Relaxed structures from a DFT study of CH4 adsorbed on Si-terminated NbSi2(10-12) precovered with 7.8 CH3 per nm²

They can include metastable forms and reference structures, such as a clean host or a free molecule. Learned potentials proposed many of the starting structures, and made any amorphous part.

A slab (C13H40Nb27Si60), relaxed in rev-vdW-DF2 with the first 45 atoms held:
140
Lattice="14.3393 0 0 -4.658 10.7008 0 0 0 25" pbc="T T F"
Si 10.837 1.617 6
Si 6.56 2.243 6.037
Si -0.275 5.184 6
Si 9.787 5.81 6.037
Si 2.952 8.751 6
Si -1.325 9.377 6.037
Si 13.782 0.504 6.487
Si 2.67 4.071 6.487
Si 5.897 7.638 6.487
Nb 8.364 0.541 6.881
Si 4.105 1.081 6.863
Nb 11.592 4.108 6.881
Si 7.332 4.648 6.863
Nb 0.479 7.674 6.881
Si 10.559 8.215 6.863
Nb 0.284 2.986 7.313
Nb 3.511 6.553 7.313
Nb 6.738 10.12 7.313
Nb 1.702 0.082 7.744
Nb 4.929 3.648 7.744
Nb 8.156 7.215 7.744
Si 9.119 3.031 7.763
Si -1.993 6.598 7.763
Si 1.234 10.165 7.763
Si 12.238 1.901 8.138
Si 1.126 5.468 8.138
Si 4.353 9.035 8.138
Si 6.803 2.023 8.588
Si 2.526 2.649 8.626
Si 10.03 5.59 8.588
Si 5.753 6.216 8.626
Si -1.082 9.157 8.588
Si 8.981 9.783 8.626
Si 9.748 0.911 9.076
Si -1.364 4.478 9.076
Si 1.863 8.045 9.076
Nb 4.331 0.947 9.47
Si 0.071 1.487 9.451
Nb 7.558 4.514 9.47
Si 3.298 5.054 9.451
Nb 10.785 8.081 9.47
Si 6.525 8.621 9.451
Nb 10.589 3.393 9.901
Nb -0.523 6.96 9.901
Nb 2.704 10.526 9.901
Nb 12.015 0.485 10.31
Nb 0.899 4.065 10.311
Si 8.306 7.01 10.316
Nb 4.117 7.611 10.26
Si -2.804 10.566 10.323
Si 5.127 3.472 10.372
Si 8.221 2.283 10.691
Si 11.427 5.864 10.694
Si 0.312 9.408 10.684
Si 12.837 3.087 11.146
Si 5.984 6.022 11.134
Si 2.7 2.431 11.239
Si 4.949 10.177 11.225
Si 1.704 6.616 11.28
Si 9.199 9.589 11.312
Si 5.73 1.372 11.771
Si 8.872 4.883 11.797
Si -2.21 8.465 11.765
Nb 6.791 8.522 11.949
Nb 0.305 1.423 11.967
Si 10.385 1.864 12.101
Nb 3.539 4.942 12.069
Si -0.715 5.479 12.139
Si 2.49 8.968 12.082
Nb 3.368 0.192 12.38
Nb 9.778 7.307 12.393
Nb 6.449 3.904 12.688
Nb 7.96 0.815 12.778
Nb 11.194 4.374 12.793
Si 4.449 7.829 12.846
Nb 0.031 7.996 12.845
Si 12.343 0.583 12.883
Si 0.959 3.893 12.947
Si 4.136 2.643 13.164
Si 7.473 6.339 13.273
Si -3.662 9.934 13.295
Si 1.064 10.249 13.515
Si 8.89 3.102 13.561
Si -2.276 6.696 13.553
Si -1.18 2.843 13.783
Si 4.973 5.802 14.049
H 6.807 8.996 14.031
C 7.021 10.092 14.231
H 0.535 6.522 14.339
H 2.078 7.562 14.337
H 3.193 0.528 14.47
Si 2.405 5.077 14.472
C 3.43 1.631 14.637
H 9.512 7.26 14.609
H 6.065 10.491 14.602
C 1.524 6.734 14.816
C 8.501 6.804 14.845
H 7.679 0.739 14.93
H 10.782 4.414 14.932
C 6.765 0.062 15.048
H 2.47 2.045 14.972
H -0.752 8.333 14.984
C 6.29 3.528 15.075
C 9.927 3.669 15.069
C -1.543 7.538 15.117
H 7.744 10.057 15.06
C -3.952 9.949 15.212
H 6.646 2.52 15.308
H 7.975 7.592 15.405
H 0.058 0.1 15.454
H 4.149 1.609 15.47
H 10.38 2.785 15.539
H 8.733 5.973 15.521
H 2.498 9.828 15.48
H 5.3 3.617 15.552
H 6.952 4.231 15.604
H -2.355 8.071 15.627
H 9.938 9.04 15.635
C -0.981 2.583 15.683
H -2.991 10.126 15.719
H 6.183 0.599 15.81
H 9.282 4.167 15.807
H -1.124 6.78 15.794
C 5.034 6.373 15.879
H 1.34 6.984 15.871
H -0.001 2.162 15.95
H 5.908 7.027 16.014
H 12.578 1.91 16.075
H 4.137 6.964 16.117
H -1.095 3.555 16.19
C 2.48 4.296 16.216
H 3.285 3.569 16.37
H 1.524 3.815 16.471
H 5.114 5.54 16.59
H 9.501 0.68 16.772
H 4.927 9.591 16.753
H 2.634 5.121 16.928
C 5.115 10.491 17.353
H 6.179 10.536 17.616
H 4.511 10.456 18.267

A slab (C13H40Nb27Si60), relaxed in rev-vdW-DF2 with the first 45 atoms held:
140
Lattice="14.3393 0 0 -4.658 10.7008 0 0 0 25" pbc="T T F"
Si 10.837 1.617 6
Si 6.56 2.243 6.037
Si -0.275 5.184 6
Si 9.787 5.81 6.037
Si 2.952 8.751 6
Si -1.325 9.377 6.037
Si 13.782 0.504 6.487
Si 2.67 4.071 6.487
Si 5.897 7.638 6.487
Nb 8.364 0.541 6.881
Si 4.105 1.081 6.863
Nb 11.592 4.108 6.881
Si 7.332 4.648 6.863
Nb 0.479 7.674 6.881
Si 10.559 8.215 6.863
Nb 0.284 2.986 7.313
Nb 3.511 6.553 7.313
Nb 6.738 10.12 7.313
Nb 1.702 0.082 7.744
Nb 4.929 3.648 7.744
Nb 8.156 7.215 7.744
Si 9.119 3.031 7.763
Si -1.993 6.598 7.763
Si 1.234 10.165 7.763
Si 12.238 1.901 8.138
Si 1.126 5.468 8.138
Si 4.353 9.035 8.138
Si 6.803 2.023 8.588
Si 2.526 2.649 8.626
Si 10.03 5.59 8.588
Si 5.753 6.216 8.626
Si -1.082 9.157 8.588
Si 8.981 9.783 8.626
Si 9.748 0.911 9.076
Si -1.364 4.478 9.076
Si 1.863 8.045 9.076
Nb 4.331 0.947 9.47
Si 0.071 1.487 9.451
Nb 7.558 4.514 9.47
Si 3.298 5.054 9.451
Nb 10.785 8.081 9.47
Si 6.525 8.621 9.451
Nb 10.589 3.393 9.901
Nb -0.523 6.96 9.901
Nb 2.704 10.526 9.901
Nb 12.007 0.488 10.293
Si 5.056 3.432 10.335
Si 8.317 7.006 10.313
Nb 4.131 7.649 10.284
Si -2.771 10.596 10.344
Nb 0.912 4.067 10.408
Si 8.198 2.29 10.694
Si 11.412 5.856 10.685
Si 0.329 9.418 10.714
Si 1.747 6.675 11.1
Si 4.945 10.218 11.147
Si 5.964 6.017 11.215
Si 9.158 9.542 11.242
Si 12.835 3.052 11.284
Si 2.669 2.46 11.476
Si 8.916 4.903 11.753
Si -2.158 8.462 11.774
Si 5.635 1.361 11.854
Nb 0.241 1.29 11.983
Nb 3.569 5.027 11.953
Si -0.78 5.432 12.04
Nb 6.73 8.538 11.971
Si 10.393 1.895 12.128
Si 2.546 9.01 12.118
Nb 6.572 3.802 12.382
Nb 9.816 7.315 12.401
Nb 3.317 0.15 12.547
Nb 7.966 0.817 12.812
Nb 11.149 4.428 12.847
Si 4.441 7.603 12.846
Nb 0.175 7.879 12.834
Si 12.066 0.306 12.924
Si 1.29 4.979 13.226
Si 7.403 6.345 13.173
Si -3.731 9.82 13.173
Si 4.234 2.899 13.349
Si -2.18 6.705 13.537
Si 8.862 3.133 13.553
Si 1.029 10.251 13.55
Si 5.263 9.981 13.782
Si 2.454 6.991 13.961
H -1.511 3.921 14.183
Si 13.639 1.569 14.348
H 11.473 2.685 14.471
H 9.564 7.71 14.483
H 6.402 4.348 14.602
C 9.849 8.806 14.626
C 6.572 5.462 14.673
C 12.475 3.034 14.765
H 5.58 5.905 14.833
C 3.018 0.144 14.882
H 7.614 0.801 14.926
H 1.036 3.166 14.925
H 10.465 4.797 14.909
H -0.267 7.992 14.927
H 8.898 9.267 14.926
C 1 4.266 14.985
C 6.648 0.207 15.066
H 2.237 0.889 15.1
C 9.599 4.081 15.06
C -1.196 7.338 15.06
C 4.125 3.02 15.263
H -1.983 9.892 15.309
H 3.906 0.426 15.463
H 4.178 4.09 15.513
H 0.059 4.572 15.457
H 8.828 4.736 15.481
H -3.807 8.771 15.487
H 1.831 4.587 15.624
H 7.169 5.583 15.59
H -0.854 6.475 15.649
C 5.607 9.656 15.645
H 6.021 0.881 15.662
H 3.203 2.606 15.684
H -1.827 7.975 15.694
H 2.297 10.056 15.69
H 4.977 2.524 15.75
H 12.439 3.348 15.82
H 9.93 3.372 15.831
C 2.77 6.983 15.849
H 6.336 8.844 15.793
C 13.891 0.885 16.119
H 6.013 10.58 16.088
H 0.347 0.141 16.223
H 3.525 6.241 16.151
H 3.141 7.973 16.152
H 4.685 9.404 16.191
H 1.841 6.784 16.405
H 12.957 0.472 16.535
H -0.173 1.754 16.739
H 7.287 2.944 16.916
H 8.484 1.667 17.291
C 7.784 2.393 17.724
H 7.033 1.863 18.322
H 8.331 3.096 18.364

A slab (C13H40Nb27Si60), relaxed in rev-vdW-DF2 with the first 45 atoms held:
140
Lattice="14.3393 0 0 -4.658 10.7008 0 0 0 25" pbc="T T F"
Si 10.837 1.617 6
Si 6.56 2.243 6.037
Si -0.275 5.184 6
Si 9.787 5.81 6.037
Si 2.952 8.751 6
Si -1.325 9.377 6.037
Si 13.782 0.504 6.487
Si 2.67 4.071 6.487
Si 5.897 7.638 6.487
Nb 8.364 0.541 6.881
Si 4.105 1.081 6.863
Nb 11.592 4.108 6.881
Si 7.332 4.648 6.863
Nb 0.479 7.674 6.881
Si 10.559 8.215 6.863
Nb 0.284 2.986 7.313
Nb 3.511 6.553 7.313
Nb 6.738 10.12 7.313
Nb 1.702 0.082 7.744
Nb 4.929 3.648 7.744
Nb 8.156 7.215 7.744
Si 9.119 3.031 7.763
Si -1.993 6.598 7.763
Si 1.234 10.165 7.763
Si 12.238 1.901 8.138
Si 1.126 5.468 8.138
Si 4.353 9.035 8.138
Si 6.803 2.023 8.588
Si 2.526 2.649 8.626
Si 10.03 5.59 8.588
Si 5.753 6.216 8.626
Si -1.082 9.157 8.588
Si 8.981 9.783 8.626
Si 9.748 0.911 9.076
Si -1.364 4.478 9.076
Si 1.863 8.045 9.076
Nb 4.331 0.947 9.47
Si 0.071 1.487 9.451
Nb 7.558 4.514 9.47
Si 3.298 5.054 9.451
Nb 10.785 8.081 9.47
Si 6.525 8.621 9.451
Nb 10.589 3.393 9.901
Nb -0.523 6.96 9.901
Nb 2.704 10.526 9.901
Nb 12.015 0.485 10.31
Nb 0.899 4.065 10.311
Si 8.306 7.01 10.316
Nb 4.117 7.611 10.26
Si -2.804 10.566 10.323
Si 5.127 3.472 10.372
Si 8.221 2.283 10.691
Si 11.427 5.864 10.694
Si 0.312 9.408 10.684
Si 12.837 3.086 11.146
Si 5.984 6.022 11.134
Si 2.7 2.431 11.239
Si 4.948 10.177 11.225
Si 1.704 6.616 11.28
Si 9.199 9.589 11.312
Si 5.73 1.372 11.771
Si 8.872 4.883 11.797
Si -2.21 8.465 11.765
Nb 6.791 8.522 11.949
Nb 0.305 1.423 11.967
Si 10.385 1.864 12.101
Nb 3.539 4.942 12.069
Si -0.715 5.479 12.139
Si 2.49 8.968 12.082
Nb 3.368 0.192 12.38
Nb 9.778 7.307 12.393
Nb 6.449 3.904 12.688
Nb 7.96 0.815 12.778
Nb 11.194 4.374 12.793
Si 4.449 7.829 12.846
Nb 0.031 7.996 12.845
Si 12.342 0.583 12.883
Si 0.959 3.893 12.947
Si 4.135 2.643 13.164
Si 7.473 6.339 13.273
Si -3.662 9.934 13.295
Si 1.064 10.249 13.515
Si 8.89 3.102 13.561
Si -2.276 6.696 13.553
Si -1.18 2.843 13.782
Si 4.973 5.802 14.05
H 6.806 8.996 14.031
C 7.022 10.092 14.231
H 0.536 6.523 14.339
H 2.078 7.562 14.338
H 3.193 0.528 14.47
Si 2.405 5.077 14.472
C 3.43 1.631 14.637
H 9.512 7.26 14.609
H 6.066 10.491 14.603
C 1.525 6.734 14.816
C 8.501 6.805 14.845
H 7.679 0.739 14.931
H 10.783 4.415 14.931
C 6.764 0.061 15.049
H 2.47 2.045 14.972
H -0.752 8.333 14.984
C 6.289 3.528 15.075
C 9.927 3.669 15.069
C -1.543 7.538 15.117
H 7.745 10.056 15.059
C -3.952 9.949 15.212
H 6.645 2.52 15.309
H 7.975 7.592 15.405
H 0.059 0.1 15.454
H 4.149 1.609 15.47
H 10.381 2.786 15.539
H 8.733 5.973 15.521
H 2.497 9.828 15.481
H 5.3 3.618 15.552
H 6.952 4.231 15.604
H -2.354 8.071 15.627
H 9.939 9.04 15.635
C -0.981 2.583 15.683
H -2.99 10.126 15.719
H 6.182 0.599 15.81
H 9.284 4.167 15.807
H -1.124 6.78 15.794
H 0 2.162 15.95
C 5.034 6.374 15.879
H 1.34 6.983 15.872
H 5.908 7.029 16.014
H 12.578 1.91 16.075
H 4.137 6.965 16.116
H -1.095 3.555 16.19
C 2.481 4.296 16.216
H 3.285 3.569 16.37
H 1.524 3.816 16.471
H 5.114 5.542 16.591
H 9.485 0.696 16.772
H 4.929 9.608 16.754
H 2.635 5.121 16.928
C 5.112 10.509 17.352
H 6.177 10.566 17.609
H 4.514 10.469 18.271

A slab (C13H40Nb27Si60), relaxed in rev-vdW-DF2 with the first 45 atoms held:
140
Lattice="14.3393 0 0 -4.658 10.7008 0 0 0 25" pbc="T T F"
Si 10.837 1.617 6
Si 6.56 2.243 6.037
Si -0.275 5.184 6
Si 9.787 5.81 6.037
Si 2.952 8.751 6
Si -1.325 9.377 6.037
Si 13.782 0.504 6.487
Si 2.67 4.071 6.487
Si 5.897 7.638 6.487
Nb 8.364 0.541 6.881
Si 4.105 1.081 6.863
Nb 11.592 4.108 6.881
Si 7.332 4.648 6.863
Nb 0.479 7.674 6.881
Si 10.559 8.215 6.863
Nb 0.284 2.986 7.313
Nb 3.511 6.553 7.313
Nb 6.738 10.12 7.313
Nb 1.702 0.082 7.744
Nb 4.929 3.648 7.744
Nb 8.156 7.215 7.744
Si 9.119 3.031 7.763
Si -1.993 6.598 7.763
Si 1.234 10.165 7.763
Si 12.238 1.901 8.138
Si 1.126 5.468 8.138
Si 4.353 9.035 8.138
Si 6.803 2.023 8.588
Si 2.526 2.649 8.626
Si 10.03 5.59 8.588
Si 5.753 6.216 8.626
Si -1.082 9.157 8.588
Si 8.981 9.783 8.626
Si 9.748 0.911 9.076
Si -1.364 4.478 9.076
Si 1.863 8.045 9.076
Nb 4.331 0.947 9.47
Si 0.071 1.487 9.451
Nb 7.558 4.514 9.47
Si 3.298 5.054 9.451
Nb 10.785 8.081 9.47
Si 6.525 8.621 9.451
Nb 10.589 3.393 9.901
Nb -0.523 6.96 9.901
Nb 2.704 10.526 9.901
Nb 12.009 0.487 10.293
Si 5.057 3.433 10.335
Si 8.321 6.998 10.317
Nb 4.133 7.644 10.283
Si -2.773 10.597 10.345
Nb 0.913 4.066 10.405
Si 8.194 2.292 10.686
Si 11.423 5.864 10.676
Si 0.328 9.419 10.715
Si 1.747 6.672 11.098
Si 4.953 10.21 11.132
Si 5.967 6.011 11.22
Si 9.161 9.542 11.243
Si 12.835 3.054 11.28
Si 2.667 2.461 11.48
Si 5.625 1.36 11.844
Si 8.917 4.896 11.789
Si -2.161 8.468 11.775
Nb 0.233 1.301 11.987
Nb 3.571 5.025 11.954
Si -0.77 5.438 12.043
Nb 6.735 8.533 11.974
Si 10.38 1.895 12.133
Si 2.546 8.996 12.121
Nb 6.58 3.789 12.38
Nb 9.822 7.311 12.413
Nb 3.313 0.153 12.552
Nb 7.953 0.801 12.771
Nb 11.168 4.441 12.807
Si 4.453 7.581 12.846
Nb 0.178 7.88 12.836
Si 12.05 0.321 12.928
Si 1.293 4.983 13.23
Si 7.426 6.335 13.175
Si -3.735 9.835 13.177
Si 4.24 2.901 13.353
Si -2.184 6.709 13.535
Si 1.033 10.255 13.547
Si 8.871 3.07 13.604
Si 5.247 9.97 13.764
Si 2.456 6.996 13.961
H -1.513 4.033 14.241
Si 13.566 1.643 14.338
H 11.406 2.853 14.454
H 9.563 7.735 14.495
H 6.386 4.318 14.553
C 9.841 8.833 14.628
C 6.692 5.4 14.681
C 12.427 3.137 14.772
C 3.013 0.146 14.886
H 7.636 0.807 14.887
H 1.045 3.164 14.923
H -0.256 7.978 14.926
H 8.888 9.295 14.923
C 1.017 4.264 14.99
H 5.773 5.913 15
C 6.661 0.231 15.052
H 2.23 0.886 15.113
C -1.188 7.328 15.056
C 4.134 3.029 15.267
H -1.979 9.89 15.312
H 3.904 0.429 15.463
C 9.201 3.447 15.469
H 4.173 4.101 15.508
H 0.086 4.573 15.478
H 7.417 5.384 15.506
H -3.817 8.808 15.49
H 6.045 0.925 15.638
H 1.859 4.576 15.619
H -0.85 6.463 15.645
C 5.58 9.662 15.632
H 3.221 2.603 15.696
H 9.687 4.412 15.681
H -1.819 7.966 15.691
H 2.305 10.089 15.69
H 4.997 2.55 15.753
H 12.378 3.411 15.838
C 2.772 6.989 15.848
H 6.318 8.859 15.784
H 9.834 2.645 15.877
H 8.24 3.419 16.005
C 13.833 0.951 16.105
H 3.546 6.265 16.145
H 5.974 10.591 16.075
H 0.29 0.204 16.193
H 3.118 7.987 16.155
H 4.659 9.401 16.175
H 1.849 6.765 16.404
H 12.905 0.534 16.529
H -0.221 1.813 16.731
H 10.597 6.394 16.773
H 8.909 6.928 17.038
C 9.86 6.69 17.53
H 10.22 7.576 18.068
H 9.712 5.865 18.238

A slab (C13H40Nb27Si60), relaxed in rev-vdW-DF2 with the first 45 atoms held:
140
Lattice="14.3393 0 0 -4.658 10.7008 0 0 0 25" pbc="T T F"
Si 10.837 1.617 6
Si 6.56 2.243 6.037
Si -0.275 5.184 6
Si 9.787 5.81 6.037
Si 2.952 8.751 6
Si -1.325 9.377 6.037
Si 13.782 0.504 6.487
Si 2.67 4.071 6.487
Si 5.897 7.638 6.487
Nb 8.364 0.541 6.881
Si 4.105 1.081 6.863
Nb 11.592 4.108 6.881
Si 7.332 4.648 6.863
Nb 0.479 7.674 6.881
Si 10.559 8.215 6.863
Nb 0.284 2.986 7.313
Nb 3.511 6.553 7.313
Nb 6.738 10.12 7.313
Nb 1.702 0.082 7.744
Nb 4.929 3.648 7.744
Nb 8.156 7.215 7.744
Si 9.119 3.031 7.763
Si -1.993 6.598 7.763
Si 1.234 10.165 7.763
Si 12.238 1.901 8.138
Si 1.126 5.468 8.138
Si 4.353 9.035 8.138
Si 6.803 2.023 8.588
Si 2.526 2.649 8.626
Si 10.03 5.59 8.588
Si 5.753 6.216 8.626
Si -1.082 9.157 8.588
Si 8.981 9.783 8.626
Si 9.748 0.911 9.076
Si -1.364 4.478 9.076
Si 1.863 8.045 9.076
Nb 4.331 0.947 9.47
Si 0.071 1.487 9.451
Nb 7.558 4.514 9.47
Si 3.298 5.054 9.451
Nb 10.785 8.081 9.47
Si 6.525 8.621 9.451
Nb 10.589 3.393 9.901
Nb -0.523 6.96 9.901
Nb 2.704 10.526 9.901
Nb 12.009 0.487 10.293
Si 5.057 3.433 10.335
Si 8.321 6.998 10.317
Nb 4.133 7.644 10.283
Si -2.773 10.597 10.345
Nb 0.913 4.066 10.405
Si 8.194 2.292 10.685
Si 11.423 5.864 10.676
Si 0.327 9.419 10.715
Si 1.748 6.672 11.098
Si 4.953 10.21 11.131
Si 5.967 6.011 11.22
Si 9.162 9.542 11.243
Si 12.835 3.055 11.281
Si 2.667 2.461 11.48
Si 5.625 1.36 11.843
Si 8.917 4.896 11.79
Si -2.161 8.468 11.775
Nb 0.233 1.301 11.988
Nb 3.571 5.025 11.954
Si -0.769 5.438 12.044
Nb 6.735 8.532 11.974
Si 10.38 1.895 12.133
Si 2.547 8.996 12.121
Nb 6.581 3.788 12.379
Nb 9.822 7.311 12.414
Nb 3.312 0.153 12.552
Nb 7.953 0.8 12.769
Nb 11.168 4.441 12.807
Si 4.453 7.58 12.846
Nb 0.178 7.88 12.835
Si 12.049 0.322 12.928
Si 1.293 4.983 13.23
Si 7.427 6.335 13.175
Si -3.736 9.835 13.177
Si 4.24 2.901 13.353
Si -2.183 6.709 13.534
Si 1.033 10.255 13.547
Si 8.872 3.069 13.606
Si 5.247 9.97 13.764
Si 2.456 6.996 13.961
H -1.516 4.035 14.243
Si 13.563 1.644 14.338
H 11.402 2.856 14.457
H 9.561 7.734 14.496
H 6.389 4.318 14.555
C 9.84 8.832 14.629
C 6.696 5.4 14.682
C 12.425 3.138 14.774
C 3.012 0.147 14.887
H 7.636 0.806 14.886
H 1.043 3.165 14.924
H -0.25 7.978 14.922
H 8.887 9.295 14.924
C 1.016 4.264 14.99
H 5.778 5.913 15.004
C 6.661 0.231 15.051
H 2.23 0.889 15.113
C -1.185 7.331 15.053
C 4.135 3.03 15.267
H -1.982 9.893 15.313
H 3.904 0.43 15.463
C 9.191 3.43 15.475
H 4.174 4.102 15.508
H 0.085 4.574 15.478
H 7.423 5.384 15.506
H -3.818 8.807 15.492
H 6.046 0.926 15.637
H 1.858 4.576 15.62
H -0.849 6.467 15.645
C 5.577 9.662 15.632
H 3.221 2.605 15.696
H 9.67 4.396 15.698
H -1.814 7.972 15.686
H 2.304 10.09 15.69
H 4.997 2.55 15.753
H 12.377 3.411 15.84
C 2.771 6.989 15.848
H 6.314 8.858 15.785
H 9.827 2.628 15.878
H 8.227 3.391 16.006
C 13.83 0.951 16.105
H 3.545 6.264 16.146
H 5.974 10.591 16.074
H 0.288 0.206 16.192
H 3.118 7.987 16.155
H 4.656 9.404 16.175
H 1.848 6.766 16.404
H 12.902 0.533 16.528
H -0.226 1.813 16.732
H 10.719 6.332 16.676
H 9.078 6.874 17.145
C 10.079 6.623 17.519
H 10.508 7.499 18.021
H 10.008 5.79 18.229
